Calculated properties

Formula	System	Theory	Remark	Result
reaction Ru(cyclo[C(CH(CH2)(CH3))CHCHC(CH3)CHCH])* → Ru* + cyclo[C(CH(CH2)(CH3))CHCHC(CH3)CHCH]* on Ru(10-15)	-	harmonic transition-state theory on rev-vdW-DF2	this method missed its lab check on barriers; the barrier may be far too high, as the path may not begin at the reactant's lowest pose	log10 of the forward rate constant in s⁻¹ (200 °C) 4.2; log10 of the forward rate constant in s⁻¹ (300 °C) 5.9; log10 of the forward rate constant in s⁻¹ (400 °C) 7.0; log10 of the backward rate constant in s⁻¹ (300 °C, per site at unit coverages) 7.1
elementary step MoCl₄* + Zn* ⟶ MoCl₃* + ZnCl* on Zn-precovered Mo(110) at 14.3 Zn per nm²	supercell area of 1.12 nm²	harmonic transition-state theory on rev-vdW-DF2	this method missed its lab check on clean surfaces' barriers; may be too fast, as any rise to the separated fragments isn't counted	log10 of the forward rate constant in s⁻¹ (200 °C, per site at unit coverages) 7.9; log10 of the forward rate constant in s⁻¹ (300 °C, per site at unit coverages) 8.8; log10 of the forward rate constant in s⁻¹ (400 °C, per site at unit coverages) 9.5